First-principles data

Compound & Symmetry & Case & Theory & Remark & Result \\
\hline
TiSi & Pnma & diffusion of interstitial O, highest saddle point on the [010] migration path, O adjacent to 1 Si and 2 Ti & r2SCAN meta-GGA & - & shortest oxygen-silicon distance 1.63 Å; shortest oxygen-titanium distance 1.91 Å; separation of the oxygen atom from the closest ideal O-neighboring silicon lattice site 1.24 Å; O jump distance 1.45 Å \\
Ni$_{2}$Si & Pnma & diffusion of interstitial O, highest TS for 2D diffusion in the (001) plane, O coordination: 1 Si + 2 Ni & r2SCAN meta-GGA & - & shortest oxygen-silicon distance 1.65 Å; shortest oxygen-nickel distance 1.86 Å; separation of the oxygen atom from the closest ideal O-neighboring silicon lattice site 1.25 Å; O jump distance 1.69 Å \\
interstitially O-doped (2 $\bar{3}$ 5)/($\bar{1}$ 0 $\bar{1}$) asymmetric GB (104°) in the MnP-type phase of NiSi & - & stability rank 1 (of 156 sites, from the most stable down) by ML interatomic potential, 0.79 solute atoms per nm² of area & r2SCAN meta-GGA & may depend on the cell's size & shortest oxygen-silicon distance 1.73 Å; O solute Bader net charge -1.78 e; Voronoi cell volume of the O solute 11.8 Å³ \\
O_i at the asymmetric Σ17 61.9° (1 $\bar{5}$ 5)/($\bar{7}$ $\bar{1}$ 1) GB in fluorite CoSi$_{2}$ & - & stability rank 26 (of 77 sites, from the most stable down) by ML interatomic potential, 0.99 solute atoms per nm² of area & r2SCAN meta-GGA & may depend on the cell's size & shortest oxygen-silicon distance 1.73 Å; Voronoi cell volume of the O solute 10.3 Å³ \\